Calculated properties

Compound	Symmetry	Method	Real part of the dielectric constant at a wavelength of 633 nm	Absorptive part ε2 of the complex permittivity for 633 nm light
LaMg2Cu2Sn2	R-3m, rhombohedral	r²SCAN	6.6	12
TaFe4Ni	F-43m, cubic	r²SCAN	-1.5	29
Ba2Pd2Zn	C2/c, monoclinic	r²SCAN	-3.2	13
La2Pt6Sn	C2/m, monoclinic	r²SCAN	-2.0	22
Ca2YHfBi4	P2/m	r2SCAN+rVV10	1.4	10
Ca4ScSe5	I4/mmm	r2SCAN+rVV10	4.3	0.52
LaPdCu	P-6m2, hexagonal	r²SCAN	3.8	13
Ba2ThIrO6	Fm-3m, cubic	r²SCAN	4.7	0.05
La8Sn3Te4S	R-3m	r2SCAN+rVV10	5.7	9.2
TmNi10Si2	P4/nmm, tetragonal	r²SCAN	-5.7	23
Ca2In3Bi3	Pmmm, orthorhombic	r2SCAN+rVV10	-18	18
Sr2PdPt3Ge4	P-4m2, tetragonal	r²SCAN	-12	13
SrSi	Pnma, orthorhombic	r²SCAN	14	14
LaMg14Al	P-6m2	r²SCAN	-26	19
ordered Ta0.5Nb0.5	Fd-3m, cubic	r²SCAN	-1.7	11
CaCoRuAs2	I-4m2, tetragonal	r²SCAN	-0.49	20
Au4InBi	Cmcm, orthorhombic	r²SCAN	-17	23
Mg4Ag2Zn2Ga	P-1, triclinic	r²SCAN	-26	27
Ca3PdIn3Ge2	P-62m	r²SCAN	5.9	30
CaMnNiP2	I-4m2	r²SCAN	3.6	12
Ba2Au3ZnSn4	P-4m2, tetragonal	r²SCAN	-1.9	15
CaRhAs2	Cmcm, orthorhombic	r²SCAN	-0.63	12
ScPt3Zn2	P4/mmm	r²SCAN	-8.3	23
BaMg4Si2	Cmmm	r²SCAN	7.0	29
V3RhIr2	P4/mmm	r²SCAN	8.0	38
VPd5Pt6	Cmmm, orthorhombic	r²SCAN	-25	29
Zr3NiIrAuZn3	P-6, hexagonal	r²SCAN	4.9	27
NaIrAs	P4/nmm, tetragonal	r²SCAN	8.6	8.4
Sc2RhGe2	C2/m, monoclinic	r²SCAN	4.6	17
YU3P4	Cmmm	r²SCAN	6.9	8.0
Sr3Mg2Zn9	Immm, orthorhombic	r²SCAN	-12	20
Sr2Rh3ZnSn4	P-4m2, tetragonal	r²SCAN	-4.4	11